Simulation summary

bare ruthenium(0001), methanesulfonic acid adsorbed, 1.01 nm² slab cell, gas phase at 10 Pa by transition-state theory on r2SCAN+rVV10 (remark: a lower, reacted state exists) → common logarithm of the fraction of sites occupied by the intact molecule at equilibrium at 250 °C, disregarding reactions -2.2
hydroxylated (0001) face of hexagonal La₂O₃ at an areal OH density of 10.0 nm⁻², reaction O-H* + HfCl4 → O-HfCl3* + HCl at a full inhibitor layer of aniline (bound by aniline + OH* → C6H6N* + H2O; 3.3 per nm²), less one molecule per cell,, 1.20 nm² slab cell, gas phase at 10 Pa by transition-state theory on HSE06-D3(BJ)//r2SCAN+rVV10 (remark: not checked against measurements; from a constrained structure, not a true saddle; the slab has a lower form; the surface has many forms, and lower ones may exist; the true top may be higher; with estimated vibrations) → Arrhenius activation energy of the surface reaction starting from the adsorbed state at 250 °C 0.58 eV, log10(k/s⁻¹) from the adsorbed state at 250 °C 9.4, log10 of the reaction probability per surface collision at 250 °C 0.0
bare molybdenum(110), reaction C2H5S* → C2H5* + S* at a full inhibitor layer of diethyl disulfide (bound by Et2S2 → 2 C2H5S*; 2.6 per nm²), 1.54 nm² supercell by r2SCAN+rVV10 (remark: this method missed its lab check on layers' densities and losses; the products may lie far above their lowest places) → reaction energy ΔE, products in the adsorbed state -0.72 eV
W(110) with a (2×1) overlayer of 0.5 ML O in threefold hollow sites, reaction [C2H6N]* + HfCl4 → Cl* + [C2H6N]HfCl3* at a full inhibitor layer of (dimethylamino)trimethylsilane (bound by SiMe3(NMe2) → SiC3H9* + C2H6N*; 1.2 per nm²), 1.70 nm² supercell by rev-vdW-DF2//r2SCAN+rVV10 (remark: not checked against measurements; other bonds change too) → energy change of reaction from isolated reactants to adsorbed products -1.58 eV, ΔE, separated reactants → separated products 0.29 eV
bare copper(111), inhibitor layer of CF3C2H4SH (bound by CF3C2H4SH → C3H4SF3* + ½ H2), 1.48 nm² supercell by r2SCAN+rVV10 (remark: this method missed its lab check on layers' densities and losses) → reaction energy per newly adsorbed molecule as the surface density rises from 0 to 0.7 molecules/nm² -1.41 eV
clean Ru(0001) vs. amorphous SiO₂ with 4.1 OH/nm², initial uptake of dicobalt hexacarbonyl tert-butylacetylene with no inhibitor, 10 Pa precursor partial pressure by transition-state theory on r2SCAN+rVV10 (no better than guessing on published processes) (remark: this method missed its lab check on sticking probabilities; first steps on ideal surfaces, not a film's selectivity; one patch of a glass that a learned potential made; the limits are for a further step that takes 1 s or no time; the slab has a lower form; this approach missed its lab check on selectivity; uptake on Ru(0001) may be too high; uptake on SiO2 is rough) → upper limit of log10 of the uptake rate on Ru(0001) over that on SiO₂ at 150 °C 13.6
(101)-oriented α-cristobalite SiO₂ with surface Si–H species at an areal density of 4.9 nm⁻², Mo(CO)6 adsorbed, 1.63 nm² supercell by transition-state theory on optB88-vdW//r2SCAN+rVV10 (remark: not checked against measurements) → log10(k_des/s⁻¹) for molecular desorption at 150 °C 11.6, log10(k_des/s⁻¹) for molecular desorption at 250 °C 12.5
amorphous Si3N4 with 4.3 NH2 and 4.3 NH per nm², carrying the product of CoCp(CO)2 → Co(C5H5)(CO)* + CO, reaction Co(C5H5)(CO)* + H2 → CoH(CO)* + CpH, 1.16 nm² supercell by r2SCAN+rVV10 (remark: one patch of a glass that a learned potential made; the precursor's own reaction is doubtful; the reference surface relaxed to a lower form; the slab has a lower form) → d_TS(H–C) of the bond formed in the reaction 1.40 Å, d_TS(Co–H) of the bond formed in the reaction 1.60 Å, transition-state distance of the cleaved H-H bond 1.25 Å, lower limit of the transition-state imaginary frequency 991 cm-1
model native oxide of W (amorphous WO₃, 4.1 OH per nm²) bearing O-MoO₂Br* from O-H* + MoO₂Br₂ → O-MoO₂Br* + HBr, reaction MoO2Br* + H2 → MoHO2* + HBr, 1.46 nm² supercell by HSE06-D3(BJ)//r2SCAN+rVV10 (remark: not checked against measurements; one patch of a glass that a learned potential made) → activation barrier from the adsorbed state 1.01 eV, apparent barrier (transition state vs. separated reactants) 0.86 eV, energy change of reaction from isolated reactants to adsorbed products 0.73 eV, ΔE, separated reactants → separated products 1.17 eV, gaseous product desorption energy 0.44 eV
4H-SiC(0001) with 1 ML of OH (one atop each surface Si), methoxo(methyl)bis(methylcyclopentadienyl)hafnium adsorbed, 0.98 nm² supercell by HSE06-D3(BJ)//r2SCAN+rVV10 (remark: not checked against measurements; on the hexagonally stacked one of this polytype's two terraces) → molecular adsorption energy (negative if bound) -0.87 eV
bare cubic-phase TaN(100) with a distortion, reaction HfCp(NMe2)3 → C11H22HfN3* + H* (by C-H scission, on the surface's metal atoms; HfCp(NMe2)3 = (cyclopentadienyl)tris(dimethylamido)hafnium), 1.54 nm² slab cell, gas phase at 10 Pa by transition-state theory on r2SCAN+rVV10 (remark: this method missed its lab check on sticking probabilities; a structure isn't fully relaxed; includes a rearrangement of the surface; the ideal slab's distortion is peculiar to this cell; with estimated vibrations) → Arrhenius activation energy of the surface reaction starting from the adsorbed state at 250 °C 1.05 eV, log10 of the first-order pre-exponential factor for reaction of the adsorbed species in s⁻¹ at 250 °C 13.3, log10(k/s⁻¹) from the adsorbed state at 250 °C 3.2
(0001)-oriented wurtzite ZnO with a hydroxyl-terminated surface carrying 5.6 bridged OH groups/nm², MoO2Cl2 adsorbed on a full inhibitor layer of aniline (bound by aniline + OH* → C6H6N* + H2O; 4.9 per nm²), less one molecule per cell,, 1.44 nm² slab cell, gas phase at 10 Pa by transition-state theory on rev-vdW-DF2//r2SCAN+rVV10 (remark: not checked against measurements; the polar slab has an unscreened field; with estimated vibrations) → common logarithm of the fraction of sites occupied by the intact molecule at equilibrium at 400 °C, disregarding reactions -12.8
hydroxylated monoclinic HfO2(-111), with 2.3 terminal OH and 2.3 bridging OH per nm², reaction BuSH → SBu* + H* (by S-H scission; BuSH = butanethiol), 1.31 nm² cell by r2SCAN+rVV10 → Bader charge of the reacting Hf atom at the transition state 2.69 e, Bader charge of the reacting O atom at the transition state -1.23 e, Bader charge of the reacting S atom at the transition state -0.48 e, Bader charge of the reacting H atom at the transition state 0.43 e
Si(100)(2×1) saturated with one OH/H pair per dimer (all OH on one side of the row), reaction O-H* + MoOCl4 → O-MoOCl3* + HCl, 1.18 nm² slab cell, gas phase at 10 Pa by transition-state theory on optB88-vdW//r2SCAN+rVV10 (remark: not checked against measurements; other bonds change too) → decadic logarithm of the rate constant for release of the gaseous product from the surface in s⁻¹ at 250 °C 12.7
H-terminated Si₀.₅Ge₀.₅(100)-(2×1) (one H per dimer atom), reaction Si-H* + SiH3Cl → Si-SiH3* + HCl, 1.22 nm² slab cell, gas phase at 10 Pa by transition-state theory on optB88-vdW//r2SCAN+rVV10 (remark: r2SCAN+rVV10 missed its lab check on sticking probabilities; one random arrangement of the alloy; with estimated vibrations) → log10 of the net turnover frequency in s⁻¹ at 150 °C, neglecting competing reactions -15.3, log10 of the net turnover frequency in s⁻¹ at 250 °C, neglecting competing reactions -12.0, log10 of the net turnover frequency in s⁻¹ at 350 °C, neglecting competing reactions -9.8, log10 of the net turnover frequency in s⁻¹ at 450 °C, neglecting competing reactions -8.2
O-terminated TiN(111) (a complete O layer on the sites of the next N layer, H on a third of the O) carrying the product of O-H* + MoF₆ → O-MoF₅* + HF, H2 adsorbed, 0.93 nm² slab cell, gas phase at 10 Pa by transition-state theory on r2SCAN+rVV10 (remark: not checked against measurements) → common logarithm of the fraction of sites occupied by the intact molecule at equilibrium at 250 °C, disregarding reactions -7.1
GaN(0001) with 3/4 ML OH and 1/4 ML H₂O on the top-layer Ga atoms, reaction O-H* + Ru(tmm)(CO)3 → O-Ru(CO)3(tmm·H)* (Ru(tmm)(CO)3 = tricarbonyl(trimethylenemethane)ruthenium), 1.05 nm² slab cell, gas phase at 10 Pa by transition-state theory on rev-vdW-DF2//r2SCAN+rVV10 (remark: this method missed its lab check on sticking probabilities; other bonds change too; the polar slab has an unscreened field; the slab has a lower form; with estimated vibrations) → Arrhenius activation energy of the surface reaction starting from the adsorbed state at 250 °C 1.27 eV, log10(k/s⁻¹) from the adsorbed state at 250 °C -0.2, base-10 logarithm of the per-site forward rate in s⁻¹ at 250 °C, assuming no reverse reaction -10.1
AlN(0001), with NH2 on three in four of the top Al atoms and NH3 on the rest, carrying the product of Mo(PhEt)2 → Mo(PhEt)* + PhEt, reaction Mo(PhEt)* + H2 → MoH(PhEt·H)*, 1.00 nm² supercell by rev-vdW-DF2//r2SCAN+rVV10 (remark: not checked against measurements; a higher saddle may lie on the way; a lower path may exist; its electronic state is in doubt; the adsorbed and transition states count from slightly different forms of the surface; the polar slab has an unscreened field; the precursor's own reaction is doubtful; the reference surface relaxed to a lower form) → activation barrier from the adsorbed state 0.79 eV
amorphous Al₂O₃ with 7.2×10¹⁴ OH/cm², reaction MoCl5 → MoCl4* + Cl* at a full inhibitor layer of pinacolborane (bound by HBpin + H* → BC6H12O2* + H2; 2.7 per nm²), less one molecule per cell,, 1.11 nm² slab cell, gas phase at 10 Pa by transition-state theory on HSE06-D3(BJ)//r2SCAN+rVV10 (remark: not checked against measurements; from a constrained structure, not a true saddle; one patch of a glass that a learned potential made; the slab has a lower form; with estimated vibrations) → log10(k/s⁻¹) from the adsorbed state at 400 °C 6.1
bare cobalt(0001), reaction MoCl5 → MoCl5* (between the inhibitors) at a full inhibitor layer of butanal (bound by butanal → C4H7O* + ½ H2; 6.1 per nm²), less one molecule per cell,, 1.47 nm² slab cell, gas phase at 10 Pa by transition-state theory on r2SCAN+rVV10 (remark: not checked against measurements; from a constrained structure, not a true saddle; the adsorbed precursor is ionized, so this holds only at about one per cell; the inhibitors move aside, over an unknown barrier; the reference layer relaxed to a lower form; the top may be a constrained point on the way into the layer; with estimated vibrations) → Arrhenius activation energy of the surface reaction starting from the adsorbed state at 400 °C 0.49 eV, log10 of the first-order pre-exponential factor for reaction of the adsorbed species in s⁻¹ at 400 °C 12.5, log10(k/s⁻¹) from the adsorbed state at 400 °C 8.8, base-10 logarithm of the per-site forward rate in s⁻¹ at 400 °C, assuming no reverse reaction 4.0
amorphous Ta₂O₅ with 4.7×10¹⁴ OH/cm², reaction O-H* + MoCp2H2 → O-MoH2(C5H5)* + CpH (MoCp2H2 = bis(cyclopentadienyl)dihydridomolybdenum), 1.27 nm² supercell by r2SCAN+rVV10 (remark: one patch of a glass that a learned potential made; the slab has a lower form) → r(Mo–O) for the bond formed, product structure 1.85 Å
hydroxylated monoclinic ZrO2(-111), with 4.5 bridging OH per nm², reaction O-H* + Zr(NMe2)4 → O-Zr(NMe2)3* + HNMe2 (Zr(NMe2)4 = tetrakis(dimethylamido)zirconium) at a full inhibitor layer of acetylacetone (enol) (bound by Hacac + OH* → C5H7O2* + H2O; 3.0 per nm²), 1.33 nm² cell by r2SCAN+rVV10 (remark: not checked against measurements; the inhibitors move aside, over an unknown barrier) → apparent barrier (transition state vs. separated reactants) 1.94 eV, activation barrier from the adsorbed state 2.61 eV, transition-state destabilization by the inhibitor (positive if raised), inhibited minus uninhibited surface at their respective best sites 4.52 eV, energy change of reaction from isolated reactants to adsorbed products 1.82 eV, ΔE, separated reactants → separated products 0.88 eV
bare Ir(111), HfCl4 adsorbed on a full inhibitor layer of butanethiol (bound by BuSH → C4H9S* + ½ H2; 5.7 per nm²), less one molecule per cell,, 1.59 nm² cell, gas at 10 Pa by transition-state theory on rev-vdW-DF2//r2SCAN+rVV10 (remark: not checked against measurements; with estimated vibrations) → common logarithm of the fraction of sites occupied by the intact molecule at equilibrium at 250 °C, disregarding reactions -7.6
clean (001) surface of C54-TiSi₂, reaction Ru(PhEt)(Et-chd) → Ru(PhEt)* + Et-chd* (with further changes of bonds; Ru(PhEt)(Et-chd) = (1-ethyl-1,4-cyclohexadiene)(ethylbenzene)ruthenium), 1.57 nm² supercell by RPBE//r2SCAN+rVV10 (remark: not checked against measurements; other bonds change too; the slab has a lower form) → energy change of reaction from isolated reactants to adsorbed products -0.68 eV
wz-CoO(0001) with 5.7 bridging OH nm⁻², as a model of the native oxide on cobalt, reaction [C6H6N]* + Ru(tmm)(CO)3 → [C6H6N]Ru(tmm)(CO)2* + CO (Ru(tmm)(CO)3 = tricarbonyl(trimethylenemethane)ruthenium) at a full inhibitor layer of aniline (bound by aniline + OH* → C6H6N* + H2O; 3.6 per nm²), less one molecule per cell,, 1.40 nm² slab cell, gas phase at 10 Pa by transition-state theory on optB88-vdW//r2SCAN+rVV10 (remark: not checked against measurements; a higher saddle may lie on the way; from a constrained structure, not a true saddle; the constraint may raise the top; this method nearly closes the oxide's gap; with estimated vibrations) → log10(k/s⁻¹) from the adsorbed state at 250 °C -22.7
bare platinum(111), H2O adsorbed on a full inhibitor layer of pyridine (bound by pyridine → C5H4N* + ½ H2; 4.2 per nm²), 1.67 nm² supercell by transition-state theory on optB88-vdW//r2SCAN+rVV10 (remark: r2SCAN+rVV10 missed its lab check on layers' densities and losses) → Arrhenius activation energy for molecular desorption (250 °C) 0.18 eV, log10(k_des/s⁻¹) for molecular desorption at 150 °C 12.4, log10(k_des/s⁻¹) for molecular desorption at 250 °C 12.8, log10(k_des/s⁻¹) for molecular desorption at 350 °C 13.1
amorphous WO₃ (a proxy for native W oxide) versus amorphous SiO₂ at OH surface densities of 4.1 and 4.1 nm⁻² respectively, initial uptake of dicarbonyl(methylcyclopentadienyl)(nitrosyl)molybdenum with no inhibitor, 10 Pa precursor partial pressure by transition-state theory on optB88-vdW//r2SCAN+rVV10 (no better than guessing on published processes) (remark: r2SCAN+rVV10 missed its lab check on sticking probabilities; first steps on ideal surfaces, not a film's selectivity; one patch of a glass that a learned potential made; the slab has a lower form; this approach missed its lab check on selectivity; uptake on oxidised W may be too low) → log₁₀(r(oxidised W)/r(SiO₂)), T = 250 °C 6.1, log₁₀(r(oxidised W)/r(SiO₂)), T = 350 °C 5.1
Cu₂O(100) model of the Cu native oxide, with 5.6 bridging OH sites per nm², reaction [C5H7O2]* + HfCl4 → Cl* + [C5H7O2]HfCl3* at a full inhibitor layer of acetylacetone (enol) (bound by Hacac + OH* → C5H7O2* + H2O; 2.8 per nm²), less one molecule per cell,, 1.43 nm² supercell by optB88-vdW//r2SCAN+rVV10 (remark: not checked against measurements; in the adsorbed product the ligand only bridges to the surface) → energy change of reaction from isolated reactants to adsorbed products -1.34 eV